Al3TiZr5 in #193 | DFT-r2SCAN | 11 component of the elastic stiffness tensor in Voigt notation 192 GPa | 12 component of the elastic stiffness tensor in Voigt notation 90.4 GPa | 13 component of the elastic stiffness tensor in Voigt notation 48.4 GPa | 33 component of the elastic stiffness tensor in Voigt notation 203 GPa | 44 component of the elastic stiffness tensor in Voigt notation 60.0 GPa
Zn3Sr3Si in #12 | DFT-r2SCAN | mean Bader basin volume V_Bader of Sr 22.5 Å^3 | mean Bader basin volume V_Bader of Zn 31.2 Å^3 | mean Bader basin volume V_Bader of Si 28.9 Å^3